model SiOCH: methylated a-SiO2, 2.8 Si-CH3 nm⁻², 1.4 OH nm⁻², reaction O-H* + Hf(NMe2)4 → O-Hf(NMe2)3* + HNMe2 (Hf(NMe2)4 = tetrakis(dimethylamido)hafnium) at a full inhibitor layer of acetic acid (bound by AcOH + OH* → C2H3O2* + H2O; 0.7 per nm²), 1.45 nm² cell, gas at 10 Pa; transition-state theory on ωB97M-V//r2SCAN+rVV10 (remark: not checked against measurements; from a constrained structure, not a true saddle; one patch of a glass that a learned potential made; the slab may have a lower form; the top may be a constrained point on the way into the layer; with estimated vibrations); base-10 logarithm of the per-site net rate in s⁻¹ at 150 °C, assuming no competing reactions: -3.1; base-10 logarithm of the per-site net rate in s⁻¹ at 250 °C, assuming no competing reactions: -3.6; base-10 logarithm of the per-site net rate in s⁻¹ at 350 °C, assuming no competing reactions: -3.8